DFT results

WC gives As4 Ga5 P1 (space group I4̄, #82) (-1.5% biaxial strain in the (001) plane) a volume of 22.1 Å³/atom.
GGA-PBEsol predicts that Ba1 Fe2 La1 O6 (space group Fm3̄m, #225) (spins ferromagnetic) has a lattice constant a of 7.731 Å, a density of 6.956 g/cm³ and a mean distance to the nearest neighbour of 2.093 Å.
GGA-PBE gives C1 Mo2 N1 Ti2 (space group Pm, #6) a density of 7.043 g/cm³, a mean distance to the nearest neighbour of 2.087 Å, a lattice constant a of 4.730 Å, a lattice constant b of 2.975 Å, a lattice constant c of 5.256 Å and a β of the conventional cell of 90.00 °.
GGA-PBE predicts that Co3Pd2Ni3 (space group Pm) (-1% biaxial strain in the (001) plane) has a lattice constant a of 4.441 Å, a lattice constant b of 2.576 Å, a lattice constant c of 8.417 Å, a density of 9.757 g/cm³, a mean distance to the nearest neighbour of 2.502 Å and a shortest distance from Ni to its first shell of neighbours of 2.448 Å.
PET-OMAD-S (machine-learned potential) predicts that Fe7 Mo1 (space group P6̄m2, #187) (at 4 GPa) has a volume of 10.4 Å³/atom.
revPBE predicts that Au has a bulk modulus of 128 GPa. When it is measured, the bulk modulus is 165 GPa (typical value).
GGA-PBE gives Ag2 In1 (space group P6₃/mmc, #194) a formation energy of -0.01 eV/atom.
GGA-PBEsol gives a sheet of SnBiSbTe4 (+2% uniaxial strain in its plane, at right angles to a shortest lattice vector) an ionization potential of 5.09 eV.